Calculations on the reaction Si3H8* → SiH3SiH2* + SiH3* on Si-terminated PtSi(011) (axes b < a < c) precovered with 6.3 Cl per nm² (1.58 nm² cell) with harmonic transition-state theory on RPBE//rev-vdW-DF2 (remark: the reactant is unbound in this method, so this means little) yield a log₁₀ of the forward rate constant kf (s⁻¹) at 200 °C of -18.6, a log₁₀ of the forward rate constant kf (s⁻¹) at 300 °C of -13.4 and a log₁₀ of the forward rate constant kf (s⁻¹) at 400 °C of -9.7.